MEAM (force field) predicts that MnFe5 (P-3m1) has an isotropic shear modulus μ (Hill approximation) of 83.74 GPa, an E_Hill of 214.3 GPa, a C11 of 287.9 GPa, a C12 of 101.7 GPa, a C13 of 87.97 GPa and a C33 of 326.0 GPa.

PBEsol predicts that a neutral Hf interstitial in Hf2TiNiSi8 (Pm) (24-atom cell, from the pure elements) has a formation energy E_f of 2.4 eV.